Computed values

With optPBE-vdW, we obtain for a sulfur atom occupying a chlorine lattice site (S_Cl) (site 3 of 3) in a sheet of VNICl3 (5.56% S-doped) a total magnetic moment per cell of 1 Bohr magnetons and a maximum atom-resolved spin moment of 0.339 Bohr magnetons.

Calculations on a sulfur atom occupying a bromine lattice site (S_Br) in trigonal Cs3Cl2Br [P-3m1] (1 of 4 replaced) with EV93 yield a total magnetic moment per cell of 1.008 Bohr magnetons and a maximum atom-resolved spin moment of 0.514 Bohr magnetons.